r²SCAN+U run on monoclinic Ni4VO4(PO4)F2 [P21] finished: largest atomic moment = 1.71 μB, magnetisation = 0.00 T, lead of parallel spins over the best other order = -8 meV per magnetic atom